Simulation summary

r²SCAN+rVV10 predicts that the reaction Si-N + HBr → Si-Br + H-N of one molecule with one Si-N bond in hydrogenated amorphous silicon carbonitride (SiCN:H) with 39% H (modelled as Si36N22C28H54) (at one 1.77 Å bond picked as typical, with the attacked Si bonded to 3 N and 1 C, and the leaving N to 3 Si at angles of 118° and 122° to the bond, at the transition state) (remark: the glass is a bond-switching model; the highest of 2 saddles) has a Si–N distance for the scissile bond (attacked to departing atom) of 2.37 Å, an interatomic distance from the attacked Si center to the Br of the reacting molecule of 2.83 Å, a d(Br_molecule–H_transferred) of 3.79 Å and a distance between the leaving-group nitrogen and the transferring hydrogen of 1.03 Å.
r²SCAN+rVV10 predicts that the reaction Si-N + HBr → Si-Br + H-N of one molecule with one Si-N bond in amorphous phase of Si2N2O (at one 1.73 Å bond picked for a low transition state, with the attacked Si bonded to 1 O and 3 N, and the leaving N to 3 Si at angles of 93° and 156° to the bond, with the molecule beside it, before it reacts) (remark: a learned potential made the glass) has a Si–N distance for the scissile bond (attacked to departing atom) of 1.74 Å, an interatomic distance from the attacked Si center to the Br of the reacting molecule of 3.51 Å, a d(Br_molecule–H_transferred) of 1.48 Å and a distance between the leaving-group nitrogen and the transferring hydrogen of 3.35 Å.
r²SCAN+rVV10 gives the reaction Si-N + H2O → Si-OH + H-N of one molecule with one Si-N bond in amorphous Hf2Si2O5N2 (at one 1.78 Å bond picked for a low transition state and for a low product, with the attacked Si bonded to 3 O and 1 N, and the leaving N to 3 Si at angles of 116° and 120° to the bond, with the molecule beside it, before it reacts) (remark: a learned potential made the glass) a Si–N distance for the scissile bond (attacked to departing atom) of 1.91 Å, an interatomic distance from the attacked Si center to the O of the reacting molecule of 1.84 Å, a d(O_molecule–H_transferred) of 0.98 Å and a distance between the leaving-group nitrogen and the transferring hydrogen of 2.11 Å.
r²SCAN+rVV10 predicts that the reaction Si-N + NH3 → Si-NH2 + H-N of one molecule with one Si-N bond in amorphous Si28B24N54C8H10 cell representing SiBCN with 8 at.% H (at one 1.67 Å bond picked as typical, with the attacked Si bonded to 3 N and 1 C, and the leaving N to 3 Si at angles of 124° and 140° to the bond, with the molecule beside it, before it reacts) (remark: the glass is a bond-switching model) has a Si–N distance for the scissile bond (attacked to departing atom) of 1.68 Å, an interatomic distance from the attacked Si center to the N of the reacting molecule of 1.80 Å, a d(N_molecule–H_transferred) of 1.05 Å and a distance between the leaving-group nitrogen and the transferring hydrogen of 2.97 Å.
r²SCAN+rVV10 gives the reaction Si-N + H2 → Si-H + H-N of one molecule with one Si-N bond in amorphous SiN:H containing 20 at.% hydrogen (modeled as Si44N62H26) (at one 1.8 Å bond picked as typical, with the attacked Si bonded to 4 N, and the leaving N to 3 Si at angles of 113° and 140° to the bond, in the product) (remark: the glass is a bond-switching model) a Si–N distance for the scissile bond (attacked to departing atom) of 2.95 Å, a distance of the molecule's attacking hydrogen atom from the attacked silicon atom of 1.43 Å, a distance d(H–H) between the molecule's attacking atom and the atom being transferred of 2.53 Å and a distance between the leaving-group nitrogen and the transferring hydrogen of 1.02 Å.
r²SCAN+rVV10 predicts that the reaction Si-N + H2 → Si-H + H-N of one molecule with one Si-N bond in Si-rich hydrogenated amorphous silicon nitride (a-SiN:H, 13 at.% H, Si52N56H16 supercell) (at one 1.79 Å bond picked for a low product, with the attacked Si bonded to 3 N and 1 Si, and the leaving N to 3 Si at angles of 111° and 128° to the bond, with the molecule beside it, before it reacts) (remark: the glass is a bond-switching model) has a Si–N distance for the scissile bond (attacked to departing atom) of 1.79 Å, a distance of the molecule's attacking hydrogen atom from the attacked silicon atom of 3.07 Å, a distance d(H–H) between the molecule's attacking atom and the atom being transferred of 0.74 Å and a distance between the leaving-group nitrogen and the transferring hydrogen of 2.38 Å.
r²SCAN+rVV10 predicts that the reaction Si-N + HF → Si-F + H-N of one molecule with one Si-N bond in amorphous phase of Si4O5N2 (at one 1.71 Å bond picked as typical, with the attacked Si bonded to 1 O and 3 N, and the leaving N to 3 Si at angles of 113° and 119° to the bond, with the molecule beside it, before it reacts) (remark: a learned potential made the glass) has a Si–N distance for the scissile bond (attacked to departing atom) of 1.71 Å, an interatomic distance from the attacked Si center to the F of the reacting molecule of 3.39 Å, a d(F_molecule–H_transferred) of 0.95 Å and a distance between the leaving-group nitrogen and the transferring hydrogen of 3.45 Å.
r²SCAN+rVV10 gives the reaction Si-N + HF → Si-F + H-N of one molecule with one Si-N bond in Si46N32C26H28 model of a-SiCN:H at 21 at% H (at one 1.77 Å bond picked for a low transition state, with the attacked Si bonded to 1 H and 3 N, and the leaving N to 3 Si at angles of 113° and 116° to the bond, in the product) (remark: the glass is a bond-switching model) a Si–N distance for the scissile bond (attacked to departing atom) of 2.96 Å, an interatomic distance from the attacked Si center to the F of the reacting molecule of 1.62 Å, a d(F_molecule–H_transferred) of 2.71 Å and a distance between the leaving-group nitrogen and the transferring hydrogen of 1.02 Å.